{"compound": "A7 antimony", "method": "r2SCAN", "remark": "doubtful", "near-Fermi-level density of states (DOS, window half-width ≈ 0.2 eV) [states/eV per atom]": 0.056}
{"compound": "ZnCr4GeC2", "space_group": "P-6m2", "method": "TPSS", "near-Fermi-level density of states (DOS, window half-width ≈ 0.2 eV) [states/eV per atom]": 0.797}
{"compound": "intermetallic RuNiAl2", "space_group": "P4/mmm", "method": "revPBE", "near-Fermi-level density of states (DOS, window half-width ≈ 0.2 eV) [states/eV per atom]": 0.345, "mean Fermi velocity ⟨vF⟩ [10⁵ m/s]": 5.341}
{"compound": "intermetallic Zr6PtGa2", "space_group": "P-62m", "method": "revPBE", "near-Fermi-level density of states (DOS, window half-width ≈ 0.2 eV) [states/eV per atom]": 1.066}
{"compound": "Sr2RuNbO6", "space_group": "I4/m", "system": "-1.5% biaxial strain in the (001) plane", "method": "PBEsol", "near-Fermi-level density of states (DOS, window half-width ≈ 0.2 eV) [states/eV per atom]": 0.325, "spin polarization near EF [%]": -74.64, "largest single-site spin moment (m_max) [Bohr magnetons]": 0.731, "strain energy Es [meV per atom]": 6.155, "average in-plane stress (tensile positive) [GPa]": -5.357}
{"compound": "WAs2", "space_group": "C2/m", "system": "on the lattice of NbAs2", "method": "PBE", "near-Fermi-level density of states (DOS, window half-width ≈ 0.2 eV) [states/eV per atom]": 0.492}
{"compound": "intermetallic CoZn", "space_group": "P-6m2", "system": "(0001) biaxial strain, ε = +0.75%", "method": "PBE", "near-Fermi-level density of states (DOS, window half-width ≈ 0.2 eV) [states/eV per atom]": 1.140, "mean Fermi velocity ⟨vF⟩ [10⁵ m/s]": 2.576, "spin polarization near EF [%]": -67.62, "largest single-site spin moment (m_max) [Bohr magnetons]": 1.441, "strain energy Es [meV per atom]": 1.264, "average in-plane stress (tensile positive) [GPa]": 2.056}
{"compound": "ordered W0.5Mo0.5GeSi", "space_group": "Cm", "system": "(010) biaxial strain, ε = +2.4%", "method": "LDA (VWN)", "near-Fermi-level density of states (DOS, window half-width ≈ 0.2 eV) [states/eV per atom]": 0.219}